| Formula | Case | Method | Remark | Initial-state O 1s binding energy relative to the average for oxygen in the defect-free film [eV] | Initial-state O 1s core-level binding energy shift relative to the same atom in the defect-free structure [eV] |
|---|---|---|---|---|---|
| underdense amorphous InGaZnO4 of density 5.24 g/cm³ | O atom (bonded to 1 In, 1 Ga and 1 Zn; 3.19 Å from the defect) at an O vacancy (charge 0; the missing O was bonded to 1 Ga and 2 Zn; nearest metals Ga at 1.6 Å, Zn at 1.7 Å, Zn at 2.1 Å, Zn at 2.9 Å and Ga at 3.0 Å) | r2SCAN | not checked against measurements; a learned potential made the glass; includes a lasting rearrangement of the glass; with the core hole its sign may differ | -0.30 | -0.32 |